r²SCAN+rVV10 predicts that monoclinic La6As2PTe3 (space group C2/m, monoclinic) has a formation energy of -1.91 eV/atom.
Measurements on PbS (Fm-3m) find a formation enthalpy of -100.4 kJ/mol, or -0.5203 eV/atom (298 K). r²SCAN+rVV10 gives galena (PbS) a formation energy of -0.67 eV/atom.